First-principles data

## amorphous Si3N4 with 4.3 NH2 and 4.3 NH per nm², reaction N-H* + Ru(dmpd)2 → N-Ru(dmpd)* + Hdmpd (Ru(dmpd)2 = bis(2,4-dimethylpentadienyl)ruthenium) at a full inhibitor layer of acetic acid (bound by AcOH + NH2* → C2H3O2* + NH3; 4.3 per nm²), 1.16 nm² cell
optB88-vdW//r2SCAN+rVV10 results
remark: not checked against measurements; a spectator ligand has slipped on or left its metal; its edge-sharing tetrahedra may be unusually reactive; one patch of a glass that a learned potential made; the slab has a lower form
adsorbed-product state energy with respect to the isolated reactants: 1.95 eV

## reaction Mo((CH3)3CN)(N(CH3)2)2* → Mo((CH3)3CN)(N(CH3)2)* + N(CH3)2* on Si-terminated tetragonal MoSi2(112)
r2SCAN+rVV10//rev-vdW-DF2 results
remark: this method puts whole depositions too far uphill
surface reaction energy ΔE, each adsorbate in its own cell: -0.76 eV

## a-Zr2Al2O7, reaction Al-O + H2O → Al-OH + H-O of one molecule with one Al-O bond, reaction at Al in 5-fold O coordination, cleaving a representative 1.82 Å bond to O that is linked to 1 Al and 2 Zr at 108° and 136° to the cleaved bond
r2SCAN+rVV10 results
remark: this method missed its lab check on reaction energies; a learned potential made the glass; other bonds change too; the search is unsure in glasses with a metal; the attacked bond doesn't fully break
net reaction energy E_rxn (reference: molecule in vacuum and empty glass matrix, negative values favorable): 0.63 eV

## dissociation of adsorbed CHCH2OH into adsorbed CCH2OH and H on Ru(0001)
optB88-vdW//rev-vdW-DF2 results
remark: not checked against measurements
surface reaction energy ΔE, each adsorbate in its own cell: -0.44 eV

## amorphous SiO2 surface bearing 4.1 OH groups per nm², reaction O-H* + (O)2SiH(NMe2)* → (O)3SiH* + HNMe2 (later ligand exchange; following O-H* + SiH(NMe2)3 → O-SiH(NMe2)2* + HNMe2 and then O-H* + O-SiH(NMe2)2* → (O)2SiH(NMe2)* + HNMe2; the grafted Si is bonded to two O of the surface), 1.45 nm² surface cell
RPBE//r2SCAN+rVV10 results
remark: not checked against measurements; may be largely strain; one patch of a glass that a learned potential made
reaction energy ΔEr to the isolated products: 1.42 eV
reaction energy to the adsorbed products, before desorption: 0.48 eV
E_des of the gaseous product: 0.94 eV

## a-HfO2 with an OH site density of 6.7 sites/nm², reaction O-H* + Ru(EtCp)2 → O-Ru(EtCp)* + EtCpH (Ru(EtCp)2 = bis(ethylcyclopentadienyl)ruthenium) at a full inhibitor layer of butanethiol (bound by BuSH + OH* → C4H9S* + H2O; 3.3 per nm²), 1.19 nm² supercell
rev-vdW-DF2//r2SCAN+rVV10 results
remark: not checked against measurements; one patch of a glass that a learned potential made; the separated products may be too high
reaction energy including product desorption, relative to the separated reactants: 1.10 eV

## bare W(110), reaction Ta(NtBu)(NMe2)3 → C10H26N4Ta* + H* (by C-H scission; Ta(NtBu)(NMe2)3 = (tert-butylimido)tris(dimethylamido)tantalum), 1.13 nm² cell
optB88-vdW//r2SCAN+rVV10 results
remark: not checked against measurements
reaction energy with the products still adsorbed and the surface annealed, referenced to the separated reactants: -4.92 eV

## CHCHCHCCH* dissociation to CHCHCH* + CHC* on TaSi2(10-12)-Si
RPBE//rev-vdW-DF2 results
remark: not checked against measurements
surface reaction energy ΔE, each adsorbate in its own cell: -0.69 eV

## MoO(OH)Cl2* → MoO2Cl2* + H* on the Si-terminated Mo5Si3(110) surface
r2SCAN+rVV10//rev-vdW-DF2 results
remark: this method puts whole depositions too far uphill; a bond is so stretched that an adsorbate may be little more than its pieces
surface reaction energy ΔE, each adsorbate in its own cell: 0.17 eV

## a-Al2O3 with an OH site density of 7.2 sites/nm², reaction MoCl5 → MoCl4* + Cl* at a full inhibitor layer of dichlorodimethylsilane (bound by SiMe2Cl2 + H* → SiC2H6Cl* + HCl; 3.6 per nm²), less one molecule per cell,, 1.11 nm² supercell
optB88-vdW//r2SCAN+rVV10 results
remark: not checked against measurements; in the adsorbed product the ligand only bridges to the surface; one patch of a glass that a learned potential made; the slab has a lower form
adsorbed-product state energy with respect to the isolated reactants: -0.29 eV

## AlN(0001) with every outermost Al atom capped, 75% by NH2 and 25% by NH3, reaction N-H* + Mo(C6H6)2 → N-Mo(C6H6)(C6H6·H)*, 1.00 nm² supercell
r2SCAN+rVV10 results
remark: not checked against measurements; a structure isn't fully relaxed; the polar slab has an unscreened field
adsorbed-product state energy with respect to the isolated reactants: 1.67 eV

## TiN (100), bare, reaction [C5H4N]* + MoO2Cl2 → Cl* + [C5H4N]MoO2Cl* at a full inhibitor layer of pyridine (bound by pyridine → C5H4N* + ½ H2; 4.5 per nm²), 1.78 nm² supercell
rev-vdW-DF2//r2SCAN+rVV10 results
remark: not checked against measurements
adsorbed-product state energy with respect to the isolated reactants: 0.89 eV

## surface reaction Al(CH3)Cl_ads → Al(CH3)_ads + Cl_ads on NiAl(110), Al/Ni termination
rev-vdW-DF2 results
remark: this method puts whole depositions too far uphill
surface reaction energy ΔE, each adsorbate in its own cell: 0.40 eV

## surface reaction Hf(NH2)I2_ads → Hf(NH)I2_ads + H_ads on HfN(100), Hf/N termination
r2SCAN+rVV10//rev-vdW-DF2 results
remark: this method puts whole depositions too far uphill; the program warned about an electronic state
surface reaction energy ΔE, each adsorbate in its own cell: -0.59 eV

## the reaction CH3O* → HCHO* + H* on Si-terminated C54-TiSi2(111)
RPBE//rev-vdW-DF2 results
remark: not checked against measurements
surface reaction energy ΔE, each adsorbate in its own cell: 0.58 eV

## reaction Ir(EtCp)(chd)* → Ir(chd)* + (EtCp)* on Ir(111), chd: 1,3-cyclohexadiene
r2SCAN+rVV10//rev-vdW-DF2 results
remark: this method puts whole depositions too far uphill
surface reaction energy ΔE, each adsorbate in its own cell: -3.12 eV

## cyclo[C(CHCH2)CHCHCHCH]* + O* → cyclo[C(CHCH)CHCHCHCH]* + OH* on Rh(111)
rev-vdW-DF2 results
remark: not checked against measurements
surface reaction energy ΔE, each adsorbate in its own cell: 0.29 eV

## dissociation of adsorbed MoOI3 into adsorbed MoI3 and O on Mo(110)
optB88-vdW//rev-vdW-DF2 results
remark: this method puts whole depositions too far uphill; a bond is so stretched that an adsorbate may be little more than its pieces
surface reaction energy ΔE, each adsorbate in its own cell: -0.42 eV

## the reaction SiF2CH3* → CH3* + SiF2* on Si-terminated NiSi2(111)
optB88-vdW//rev-vdW-DF2 results
remark: not checked against measurements
surface reaction energy ΔE, each adsorbate in its own cell: 0.26 eV

## dissociation of adsorbed CHOH into adsorbed HCO and H on Pt(111)
r2SCAN+rVV10//rev-vdW-DF2 results
remark: not checked against measurements
surface reaction energy ΔE, each adsorbate in its own cell: -0.11 eV

## clean (0001) surface of cobalt, reaction HfCp(OMe)3 → C8H13HfO3* + H* (by C-H scission; HfCp(OMe)3 = (cyclopentadienyl)trimethoxohafnium), 0.84 nm² supercell
RPBE//r2SCAN+rVV10 results
remark: not checked against measurements
reaction energy with the products still adsorbed and the surface annealed, referenced to the separated reactants: 0.77 eV

## elementary step SiHF3* + * → SiF3* + H* on tetragonal WSi2(112) with Si termination
rev-vdW-DF2 results
remark: not checked against measurements
surface reaction energy ΔE, each adsorbate in its own cell: -1.08 eV

## otherwise H-passivated 4H-SiC(000-1), reaction Cl* + H* → HCl(g) (recombinative desorption) at two neighbouring top atoms (C-Cl and C-H), 0.98 nm² surface cell
rev-vdW-DF2//r2SCAN+rVV10 results
remark: not checked against measurements; its electronic state is in doubt
reaction energy to the adsorbed products, before desorption: 3.43 eV
E_des of the gaseous product: 0.18 eV

## CH3CNC(CH3)NC(CH2)CH2_ad → CH2C(CH2)NC(CH3)NCCH2_ad + H_ad on δ-Ni2Si (100) (Ni-terminated, axes b < a < c)
r2SCAN+rVV10//rev-vdW-DF2 results
remark: not checked against measurements
surface reaction energy ΔE, each adsorbate in its own cell: 0.06 eV

## Mo(CO)6* dissociation to Mo(CO)5* + CO* on Mo3Si(110)-Si
optB88-vdW//rev-vdW-DF2 results
remark: this method puts whole depositions too far uphill; a bond is so stretched that an adsorbate may be little more than its pieces
surface reaction energy ΔE, each adsorbate in its own cell: -1.93 eV

## Si(100)-(2×1):Cl with one Cl on each dimer atom, etch step (*Ge)SiCl3 → *GeCl + SiCl2(g) (SiCl2 leaving; once the site has reacted with 2 Cl2; Ge in place of two of the site's Si neighbours), 1.18 nm² surface cell
r2SCAN+rVV10 results
remark: this method missed its lab check on desorption; includes the strain of a crowded layer
overall reaction energy to the desorbed products: 1.24 eV
desorption energy (E_des) of the gas-phase product: 0.20 eV

## the reaction Al(N(CH3)2)(Cp)* → Al(Cp)* + N(CH3)2* on Al/Co-terminated CoAl(110)
RPBE//rev-vdW-DF2 results
remark: this method puts whole depositions too far uphill
surface reaction energy ΔE, each adsorbate in its own cell: 0.01 eV

## a-HfAl2O5, reaction Al-O + H2O → Al-OH + H-O of one molecule with one Al-O bond, 3-bond average, typical sites
r2SCAN+rVV10 results
remark: this method missed its lab check on reaction energies; a learned potential made the glass; the search is unsure in glasses with a metal; many such bonds gave no path; at some sites the attacked bond doesn't fully break; at some sites it includes a lasting rearrangement of the glass
net reaction energy E_rxn (reference: molecule in vacuum and empty glass matrix, negative values favorable): 0.38 eV

## amorphous SiCN:H with a hydrogen content of 39 at.% (simulation cell Si36N22C28H54), reaction Si-C + H2O → Si-OH + H-C of one molecule with one Si-C bond, at one 1.91 Å Si–C bond selected for a low transition-state energy, attacked Si coordinated by 1 N and 3 C, leaving C by 4 Si at 99°, 102° and 108° to that bond
PBE0-D3(BJ) on r2SCAN+rVV10 geometries results
remark: the same calculation in r2SCAN+rVV10 missed its lab check on reaction energies; the glass is a bond-switching model
net reaction energy E_rxn (reference: molecule in vacuum and empty glass matrix, negative values favorable): -0.22 eV

## native copper oxide modeled as Cu2O(100) with 5.6 bridging OH nm⁻², reaction [C6H6N]* + MoCl5 → Cl* + [C6H6N]MoCl4 at a full inhibitor layer of aniline (bound by aniline + OH* → C6H6N* + H2O; 4.2 per nm²), 1.43 nm² supercell
HSE06-D3(BJ)//r2SCAN+rVV10 results
remark: not checked against measurements; a surface atom is drawn up, over an unknown barrier; other bonds change too
reaction energy including product desorption, relative to the separated reactants: 0.48 eV

## the reaction Al(N(CH3)2)2Cl* → Al(N(CH3)2)Cl* + N(CH3)2* on Al-terminated Al3Ta(110)
optB88-vdW//rev-vdW-DF2 results
remark: this method puts whole depositions too far uphill
surface reaction energy ΔE, each adsorbate in its own cell: 0.43 eV

## amorphous WO3 with 4.1 OH/nm² (model of the native oxide on W), reaction O-H* + Ru(PhEt)(Et-chd) → O-Ru(Et-chd)(PhEt·H)* (Ru(PhEt)(Et-chd) = (1-ethyl-1,4-cyclohexadiene)(ethylbenzene)ruthenium), 1.46 nm² supercell
rev-vdW-DF2//r2SCAN+rVV10 results
remark: not checked against measurements; one patch of a glass that a learned potential made; the path runs on past a lower product
adsorbed-product state energy with respect to the isolated reactants: -1.00 eV